Simulation summary

TiPN3 (C2/c, No. 15) | r2SCAN+SOC | SOC-induced valence-band spin splitting 0.00 meV | valence-band spin-splitting constant 0.00 eV Å | CB spin splitting 0.00 meV | spin-splitting parameter α of the conduction band 0.00 eV Å
La4Al2O9 (P21/c) | DFT-r2SCAN | r2SCAN band gap without spin-orbit coupling 4.75 eV
Cu3Mn3O8 (P4_32_12, No. 96) | r2SCAN+U | copper 3d occupation number per atom 9.5 | band center ε_3d − E_VBM of occupied Cu states -2.30 eV | manganese 3d occupation number per atom 4.8 | band center ε_3d − E_VBM of occupied Mn states -5.07 eV | oxygen 2p occupation number per atom 5.0 | band center ε_2p − E_VBM of occupied O states -4.67 eV
Mg2ZnMoO6 (R3) | DFT-r2SCAN | mh* (ab plane) 1.3 m_e | c-axis hole effective mass 17 m_e
(NO)(BrOF4) (Pnma, No. 62) | r2SCAN+rVV10 | electron DOS effective mass 10 m_e | effective density of states for electrons at room temperature 8.3e+20 cm^-3 | energy separation to the next conduction band 0.00 eV | hole effective mass 8.8 m_e | hole density-of-states effective mass 12 m_e | effective density of states for holes at room temperature 1e+21 cm^-3
Ag2HgGeTeS3 (Cm, No. 8) | r2SCAN+rVV10 | electron effective mass along b 0.11 m_e | electron effective mass along a direction 4° from [001] 0.13 m_e | electron mass in a direction 4° away from the perpendicular to the b–c plane 0.14 m_e
Sc2Pt3In (P-3m1, No. 164) | DFT-r2SCAN | density of states at the Fermi level 0.46 per eV per atom
Ni3Ga2Al (P4/mmm, No. 123) | DFT-r2SCAN | unscreened Drude plasma energy 7.00 eV | minimum unscreened plasma energy over polarizations 6.69 eV | energy of the lowest-lying plasmon 17.90 eV | solar absorptance of an opaque sample 38 % | VLT (10 nm film) 38 % | width of the hyperbolic frequency range 0.00 eV
La2Pd3AgGa4 (P-4m2, No. 115) | DFT-r2SCAN | average Bader volume per La atom 22.4 Å³ | average Bader volume per Pd atom 22.4 Å³ | average Bader volume per Ag atom 20.8 Å³ | average Bader volume per Ga atom 16.7 Å³
Rh7Pd (Fm-3m) | DFT-r2SCAN | volume per atom 14 Å³ per atom
K2PaNpN4 (P2/m, No. 10) | r2SCAN shifted to the HSE06 gap | refractive index in the long-wavelength limit 2.38 | high-frequency dielectric constant 5.68 | n(589 nm) 2.59 | long-wavelength birefringence 0.552 | birefringence Δn at 589 nm 0.663 | optical absorption edge at 1 μm⁻¹ (direct transitions only) 2.47 eV
Cu3Ag4 (I4mm) | DFT-r2SCAN | copper 3d occupation number per atom 9.8 | barycentre of the filled part of the Cu 3d band referenced to the Fermi energy -2.67 eV | silver 4d occupation number per atom 9.9 | barycentre of the filled part of the Ag 4d band referenced to the Fermi energy -5.00 eV
C14H12Br2CoO6 (C2/c, No. 15) | r2SCAN+rVV10 | electron DOS effective mass 4.3 m_e | effective density of states for electrons at room temperature 2.3e+20 cm^-3 | energy offset of the next same-spin conduction band 0.00 eV | E_CBM(opposite spin) − E_CBM 0.02 eV | hole density-of-states effective mass 14 m_e | effective density of states for holes at room temperature 1.2e+21 cm^-3
Sr2LaRh (R3m, No. 160) | DFT-r2SCAN | mean net atomic charge of Sr from Bader analysis 0.52 e | mean net atomic charge of La from Bader analysis 0.86 e | mean net atomic charge of Rh from Bader analysis -1.86 e
Rb2KYCl6 (P2_1/c, No. 14) | r2SCAN+rVV10 | energy spacing of the two uppermost valence bands 0.00 eV
CaPt2AlGe (P4/nmm) | DFT-r2SCAN | interband part of Im ε(ω) at a photon energy of 0.5 eV 88 | interband part of Im ε(ω) at a photon energy of 0.75 eV 53 | interband part of Im ε(ω) at a photon energy of 1 eV 30 | interband part of Im ε(ω) at a photon energy of 1.25 eV 21 | interband part of Im ε(ω) at a photon energy of 1.5 eV 16 | interband part of Im ε(ω) at a photon energy of 2 eV 11
ZnGa4Al (C2/c, No. 15) | DFT-r2SCAN | reflectance (λ = 450 nm) 88 % | reflectance (λ = 550 nm) 88 % | reflectance (λ = 633 nm) 88 % | reflectance (λ = 650 nm) 88 %
Sr3Fe2RhO9 (P4/mmm, No. 123) | r2SCAN+U | volume-normalised absorption cross-section of a small spherical particle in water over 400–700 nm 21 μm²/μm³ | volume-normalised absorption cross-section of a small spherical particle in water over 700–1350 nm 15 μm²/μm³
Ru3Rh (Pmm2, No. 25) | DFT-r2SCAN | width of the hyperbolic frequency range 0.00 eV | interband ε2 averaged over 800–2500 nm 61
RbTlPdCl4 (Pmmm, No. 47) | r2SCAN+rVV10 | dNN(Pd–Cl) 2.32 angstrom | dNN(Tl–Cl) 3.27 angstrom | dNN(Rb–Cl) 3.31 angstrom
K2SrU2O7 (I4/mmm, No. 139) | r2SCAN+U | magnitude of the U spin magnetic moment with spin-orbit coupling 0.79 μ_B
BaMg2Au4Zn (R-3m) | DFT-r2SCAN | reflectance (λ = 450 nm) 74 % | reflectance (λ = 550 nm) 65 % | reflectance (λ = 633 nm) 65 % | reflectance (λ = 650 nm) 67 %
paramontroseite VO2 | r2SCAN+U | L* 43 | redness (a*) -4 | b* coordinate in CIELAB colour space -11 | chroma in the CIE L*a*b* colour space 12
Zn2MnTaO6 (P1, No. 1) | r2SCAN+U | total magnetic moment per atom 0.0 μB per atom
KOsTeO6 (P312) | DFT-r2SCAN | electron effective mass m* 1.80 m_e
Y3AsSe2 (Immm, No. 71) | DFT-r2SCAN | ε1 at 633 nm -0.36 | ε2 at 633 nm 1.5
Y4Ta2Al3C3 (C2/c) | DFT-r2SCAN | ΔHf -0.5 eV/atom
Ca3La2Rh2 (C2/m, No. 12) | DFT-r2SCAN | elastic modulus c46 -2.9 GPa
CaGa2Cl8 (C2/m, No. 12) | r2SCAN+rVV10 | elastic modulus c44 3.8 GPa | elastic modulus c55 4.6 GPa | elastic modulus c66 4.2 GPa | elastic modulus c15 -5.5 GPa | elastic modulus c25 -0.4 GPa | elastic modulus c35 2.6 GPa
C12H12AgNO3S (P2_1, No. 4) | r2SCAN+rVV10 | mean net atomic charge of Ag from Bader analysis 0.70 e | mean net atomic charge of C from Bader analysis 0.04 e | mean net atomic charge of O from Bader analysis -1.39 e | mean net atomic charge of N from Bader analysis -1.31 e | mean net atomic charge of H from Bader analysis 0.07 e | mean net atomic charge of S from Bader analysis 3.37 e
Zr2Au2Zn15 (R-3m, No. 166) | DFT-r2SCAN | DOS at EF with SOC 0.26 per eV per atom
Ba2RhCuGa6 (R-3m) | DFT-r2SCAN | ΔHf -0.5 eV/atom